DFT results

According to ωB97X-D3(BJ), the transition structure for the gas-phase addition of MoO2Br2 to the OSiH2OSiH2OSiH2OSiH2 ring to form MoO2(OSiH2OSiH2OSiH2OSiH2Br)Br (singlet path; second reactant: a molecular model of a siloxane ring of four Si; surface modeled: silica) has an imaginary frequency magnitude of 39 1/cm and a Hirshfeld group charge Q of the atoms originating from the first reactant of 0.07 e.